{"formula": "wurtzite aluminum nitride", "sg": "P6_3mc", "case": "boron–beryllium defect pair (B_Al–Be_Al), most stable geometry for each charge state", "xc": "DD-r2SCAN", "remark": "not checked against measurements", "minimum eigenvalue of the elastic dipole tensor P(q = -1), electron chemical potential at the VBM (positive for a defect that expands the host) [eV]": -23.9, "intermediate principal double-force moment of the defect (elastic dipole, positive = expansive), charge -1, Fermi level at the top of the valence band [eV]": -16.1, "P_max(q = -1, E_F = E_VBM), largest eigenvalue of the elastic dipole tensor (positive = expansion) [eV]": -14.3}
{"formula": "ordered Hf0.5Zr0.5O2", "sg": "Pc", "case": "aluminum–titanium defect pair (Al_Zr–Ti_Hf), alloy with ordered site occupancies, energetically preferred defect structure taken separately for each charge", "xc": "HSE", "remark": "not checked against measurements", "minimum eigenvalue of the elastic dipole tensor P(q = -1), electron chemical potential at the VBM (positive for a defect that expands the host) [eV]": -15.5, "intermediate principal double-force moment of the defect (elastic dipole, positive = expansive), charge -1, Fermi level at the top of the valence band [eV]": -4.6, "P_max(q = -1, E_F = E_VBM), largest eigenvalue of the elastic dipole tensor (positive = expansion) [eV]": 0.8}
{"formula": "4H-SiC", "sg": "P63mc", "case": "Al on Si's site next to B on C's site, in its lowest form at each charge", "xc": "DD-r2SCAN", "remark": "not checked against measurements", "minimum eigenvalue of the elastic dipole tensor P(q = -1), electron chemical potential at the VBM (positive for a defect that expands the host) [eV]": 5.7, "intermediate principal double-force moment of the defect (elastic dipole, positive = expansive), charge -1, Fermi level at the top of the valence band [eV]": 13.4, "P_max(q = -1, E_F = E_VBM), largest eigenvalue of the elastic dipole tensor (positive = expansion) [eV]": 17.8}
{"formula": "α-alumina", "sg": "R-3c", "case": "nitrogen–zinc defect pair (N_O–Zn_Al), most stable geometry for each charge state", "xc": "r²SCAN", "remark": "the supercell may bias an open shell's anisotropy; not checked against measurements", "lowest eigenvalue of the elastic dipole tensor in charge state 0 (positive for lattice expansion) [eV]": 8.0, "intermediate eigenvalue of the elastic dipole tensor in charge state 0 (positive for lattice expansion) [eV]": 8.7, "largest principal value of the elastic dipole tensor in charge state 0 (positive for lattice expansion) [eV]": 16.8}
{"formula": "cubic scandium oxide", "sg": "Ia-3", "case": "interstitial gold atom, most stable configuration on the diffusion path", "xc": "GGA-PBEsol", "remark": "a rival form or path lies close; not checked against measurements", "minimum eigenvalue of the elastic dipole tensor P(q = +1), electron chemical potential at the VBM (positive for a defect that expands the host) [eV]": 11.1, "intermediate principal double-force moment of the defect (elastic dipole, positive = expansive), charge +1, Fermi level at the top of the valence band [eV]": 16.8, "P_max(q = +1, E_F = E_VBM), largest eigenvalue of the elastic dipole tensor (positive = expansion) [eV]": 20.1}
{"formula": "sinoite (disilicon dinitride oxide)", "case": "interstitial gold atom, most stable configuration on the diffusion path", "xc": "HSE", "remark": "not checked against measurements", "minimum eigenvalue of the elastic dipole tensor P(q = +1), electron chemical potential at the VBM (positive for a defect that expands the host) [eV]": 0.1, "intermediate principal double-force moment of the defect (elastic dipole, positive = expansive), charge +1, Fermi level at the top of the valence band [eV]": 0.8, "P_max(q = +1, E_F = E_VBM), largest eigenvalue of the elastic dipole tensor (positive = expansion) [eV]": 2.2}
{"formula": "silicon-I", "case": "sulfur–tin defect pair (S_Si–Sn_Si), most stable geometry for each charge state", "xc": "r²SCAN", "minimum eigenvalue of the elastic dipole tensor P(q = +2), electron chemical potential at the VBM (positive for a defect that expands the host) [eV]": 6.7, "intermediate principal double-force moment of the defect (elastic dipole, positive = expansive), charge +2, Fermi level at the top of the valence band [eV]": 7.3, "P_max(q = +2, E_F = E_VBM), largest eigenvalue of the elastic dipole tensor (positive = expansion) [eV]": 7.3}
{"formula": "zircon-type ZrSiO4", "case": "interstitial manganese atom, most stable configuration on the diffusion path", "xc": "HSE", "remark": "the supercell may bias an open shell's anisotropy; not checked against measurements", "lowest eigenvalue of the elastic dipole tensor in charge state 0 (positive for lattice expansion) [eV]": 13.8, "intermediate eigenvalue of the elastic dipole tensor in charge state 0 (positive for lattice expansion) [eV]": 20.1, "largest principal value of the elastic dipole tensor in charge state 0 (positive for lattice expansion) [eV]": 23.6}
{"formula": "diamond (carbon)", "case": "germanium–magnesium defect pair (Ge_C–Mg_C), most stable geometry for each charge state", "xc": "r²SCAN", "minimum eigenvalue of the elastic dipole tensor P(q = -1), electron chemical potential at the VBM (positive for a defect that expands the host) [eV]": 38.1, "intermediate principal double-force moment of the defect (elastic dipole, positive = expansive), charge -1, Fermi level at the top of the valence band [eV]": 62.2, "P_max(q = -1, E_F = E_VBM), largest eigenvalue of the elastic dipole tensor (positive = expansion) [eV]": 63.4}
{"formula": "sphalerite (zinc sulfide)", "case": "chromium at the zinc position, most stable geometry for each charge state", "xc": "r²SCAN", "remark": "not checked against measurements", "minimum eigenvalue of the elastic dipole tensor P(q = +1), electron chemical potential at the VBM (positive for a defect that expands the host) [eV]": 0.2, "intermediate principal double-force moment of the defect (elastic dipole, positive = expansive), charge +1, Fermi level at the top of the valence band [eV]": 0.5, "P_max(q = +1, E_F = E_VBM), largest eigenvalue of the elastic dipole tensor (positive = expansion) [eV]": 4.8}
{"formula": "zircon-type hafnium silicate", "case": "silicon–hydrogen defect pair (Si_Hf–H_i), most stable geometry for each charge state", "xc": "r²SCAN", "remark": "the supercell may bias an open shell's anisotropy; not checked against measurements", "minimum eigenvalue of the elastic dipole tensor P(q = +2), electron chemical potential at the VBM (positive for a defect that expands the host) [eV]": -18.3, "intermediate principal double-force moment of the defect (elastic dipole, positive = expansive), charge +2, Fermi level at the top of the valence band [eV]": -6.1, "P_max(q = +2, E_F = E_VBM), largest eigenvalue of the elastic dipole tensor (positive = expansion) [eV]": 10.8}
{"formula": "ferroelectric orthorhombic hafnium oxide", "case": "aluminum–yttrium defect pair (Al_Hf–Y_Hf), most stable geometry for each charge state", "xc": "r²SCAN", "remark": "not checked against measurements", "minimum eigenvalue of the elastic dipole tensor P(q = -2), electron chemical potential at the VBM (positive for a defect that expands the host) [eV]": 0.9, "intermediate principal double-force moment of the defect (elastic dipole, positive = expansive), charge -2, Fermi level at the top of the valence band [eV]": 4.0, "P_max(q = -2, E_F = E_VBM), largest eigenvalue of the elastic dipole tensor (positive = expansion) [eV]": 16.4}